Computed values

cubic Cu$_3$AsS$_4$ in P$\bar{4}$3m by DFT (LDA) -> density of states within about 0.4 eV of the Fermi level 0.392 states/eV per atom
cubic intermetallic V$_2$MoCr in Fm$\bar{3}$m by DFT (PBEsol) -> density of states within about 0.4 eV of the Fermi level 0.964 states/eV per atom
hexagonal Nb$_4$ZnSnC$_2$ (niobium zinc tin carbide) in P$\bar{6}$m2, Cd on the Zn site (Cd$_\text{Zn}$), 1 out of 4 by r2SCAN+D3(BJ)-ATM+SOC -> density of states within about 0.4 eV of the Fermi level 0.470 states/eV per atom
monoclinic Sn$_3$Ge$_7$Si$_2$ in C2, neutral Ge vacancy (V$_\text{Ge}$) (site 6 of 6), 36-site supercell by hybrid DFT (HSE06) -> density of states within about 0.4 eV of the Fermi level 0.148 states/eV per atom
rhombohedral intermetallic Ca$_2$Rh$_3$Zn in R$\bar{3}$m, Li on the Zn site (Li$_\text{Zn}$), 1 out of 4 by DFT (LDA) -> density of states within about 0.4 eV of the Fermi level 0.923 states/eV per atom
AgGaAl5 in P4/mmm, neutral Ga vacancy, 28-atom cell by hybrid DFT (HSE06) -> density of states within about 0.4 eV of the Fermi level 0.352 states/eV per atom
K3Sb2 in C2/c, Rb substituting for K (14-fold site), 1 in 18 by DFT (r2SCAN) -> density of states within about 0.4 eV of the Fermi level 0.696 states/eV per atom
rhombohedral intermetallic La$_2$Ru$_3$Fe in R$\bar{3}$m, Ca on the La site (Ca$_\text{La}$), 1 out of 8 by DFT (r2SCAN) -> density of states within about 0.4 eV of the Fermi level 0.924 states/eV per atom, spin polarisation near the Fermi level -19.12 %, net spin moment of the cell 10.09 μB, largest spin moment on one atom 2.833 μB
monoclinic Nb$_3$WV$_2$C$_6$ (niobium tungsten vanadium carbide) in Pm, neutral Nb vacancy (Vac$_\text{Nb}$) (site 2 of 3), 24-site supercell by v2-sregTM -> density of states within about 0.4 eV of the Fermi level 0.385 states/eV per atom
hexagonal Ni$_3$N by r2SCAN+rVV10 -> density of states within about 0.4 eV of the Fermi level 0.652 states/eV per atom
PtPd4Cu3 in Pmma, neutral Cu-on-Pt antisite, 32-atom cell by DFT (LDA) -> density of states within about 0.4 eV of the Fermi level 0.889 states/eV per atom
hexagonal intermetallic Ni$_6$CuIn$_5$ in P$\bar{6}$m2, Cd on the In site (Cd$_\text{In}$) (site 2 of 4), 1 out of 15 by r2SCAN+rVV10 -> density of states within about 0.4 eV of the Fermi level 0.549 states/eV per atom
orthorhombic B$_3$AlSb$_3$As in Pmm2 by optPBE-vdW -> density of states within about 0.4 eV of the Fermi level 0.061 states/eV per atom
Ti2GaN in P63/mmc by SG4 -> density of states within about 0.4 eV of the Fermi level 0.435 states/eV per atom
cubic intermetallic Ba$_3$Pt$_4$Sn$_4$ in I$\bar{4}$3m, Sb on the Sn site (Sb$_\text{Sn}$), 25% Sb doping by BEEF-vdW -> density of states within about 0.4 eV of the Fermi level 0.574 states/eV per atom
YIrGa in Pnma, Ti substituting for Y, 1 in 8 by DFT (r2SCAN) -> density of states within about 0.4 eV of the Fermi level 0.533 states/eV per atom
tetragonal Sr$_2$Cu$_3$Ga$_4$Ge (strontium copper gallium germanide) in P$\bar{4}$m2 by DFT (LDA) -> density of states within about 0.4 eV of the Fermi level 0.401 states/eV per atom
orthorhombic AuBiOS in Cmme by DFT (PBEsol) -> density of states within about 0.4 eV of the Fermi level 0.057 states/eV per atom, shear modulus (Hill average) 28.40 GPa, Young's modulus (Hill average) 77.15 GPa, Poisson's ratio (Hill average) 0.358
cubic Ti$_6$Ga$_2$C (titanium gallium carbide) in Fm$\bar{3}$m, Si on the Ga site (Si$_\text{Ga}$), 1 out of 8 by HISS -> density of states within about 0.4 eV of the Fermi level 0.462 states/eV per atom, spin polarisation near the Fermi level -6.35 %, largest spin moment on one atom 0.632 μB
trigonal intermetallic Ca$_2$PdAu$_3$In$_2$ in P3m1, neutral Au vacancy (V$_\text{Au}$) (next to 1 Au, 4 Ca, 3 In and 3 Pd), 32-site supercell by rMS-RPBEl -> density of states within about 0.4 eV of the Fermi level 0.439 states/eV per atom
rhombohedral intermetallic CaY$_2$Al$_9$ in R$\bar{3}$m by WC -> density of states within about 0.4 eV of the Fermi level 0.462 states/eV per atom
Co3Zn2Ge2 in R-3m by r2SCAN+rVV10 -> density of states within about 0.4 eV of the Fermi level 0.635 states/eV per atom
tetragonal Y$_5$Al$_3$C$_4$ (yttrium aluminum carbide) in P4/mbm, B on the C site (B$_\text{C}$) (next to 2 Al), 12.5% B doping by hybrid DFT (HSE06) -> density of states within about 0.4 eV of the Fermi level 0.212 states/eV per atom
Pd8Cu3 in C2/m by DFT (r2SCAN) -> density of states within about 0.4 eV of the Fermi level 1.161 states/eV per atom
triclinic Hf$_2$TiPd$_2$Ni$_2$Sb$_4$ in P1 by DFT (PBEsol) -> density of states within about 0.4 eV of the Fermi level 0.411 states/eV per atom
hexagonal Co$_5$Si$_3$ (cobalt silicide) in P6$_3$/mcm, Cu on the Co site (Cu$_\text{Co}$) (8-fold site), 1 out of 20 by r2SCAN+rVV10 (remark: doubtful: the cells may be in different spin or electronic states, so their differences needn't come from the stated change) -> density of states within about 0.4 eV of the Fermi level 0.488 states/eV per atom, spin polarisation near the Fermi level -40.32 %, net spin moment of the cell 17.62 μB, largest spin moment on one atom 1.278 μB
tetragonal intermetallic Sc$_2$Sn$_3$Bi in I4$_1$/amd, neutral Bi on the Sc site (Bi$_\text{Sc}$), 24-site supercell by DFT (r2SCAN) -> density of states within about 0.4 eV of the Fermi level 0.471 states/eV per atom
Zr$_3$AlC$_2$ MAX phase, P on the C site (P$_\text{C}$), 1 out of 12 by hybrid DFT (HSE06) -> density of states within about 0.4 eV of the Fermi level 0.224 states/eV per atom
orthorhombic Fe$_5$Co$_6$Ge (iron cobalt germanide) in Immm by DFT (PBEsol) -> density of states within about 0.4 eV of the Fermi level 0.869 states/eV per atom, spin polarisation near the Fermi level -57.58 %, largest spin moment on one atom 2.790 μB
trigonal PdSnF$_6$ (palladium tin fluoride) in P$\bar{3}$1c, Bi on the Pd site (Bi$_\text{Pd}$), 1 out of 6 by DFT (r2SCAN) -> density of states within about 0.4 eV of the Fermi level 0.481 states/eV per atom
tetragonal intermetallic Sc$_3$MnRu$_2$ in P4/mmm by vdW-DF2 -> density of states within about 0.4 eV of the Fermi level 0.813 states/eV per atom, spin polarisation near the Fermi level -37.16 %, largest spin moment on one atom 2.667 μB
trigonal ordered Sn$_{0.8}$Ge$_{0.2}$Se$_2$ in P$\bar{3}$m1, vanadium on the Sn site (site 2 of 2), 1 out of 12 by rVV10 -> density of states within about 0.4 eV of the Fermi level 0.330 states/eV per atom